crystal, space group, system, theory, remark, total energy minus that of the run with ferromagnetic starting moments [meV per Ni atom]
Sn2NiF6, #147, spins alternating (10-11) planes, hybrid DFT (HSE06), doubtful: it includes the strain energy of another functional's geometry, 3.33